First-principles data

At the r²SCAN+rVV10 level, monoclinic Cs₄ZnO₃ (cesium zinc oxide) [P2₁/c, #14] shows a 11 component of the elastic stiffness tensor in Voigt notation of 42.1 GPa, a 12 component of the elastic stiffness tensor in Voigt notation of 19.1 GPa, a 13 component of the elastic stiffness tensor in Voigt notation of 25.5 GPa, a 22 component of the elastic stiffness tensor in Voigt notation of 37.6 GPa, a 23 component of the elastic stiffness tensor in Voigt notation of 22.9 GPa and a 33 component of the elastic stiffness tensor in Voigt notation of 50.2 GPa.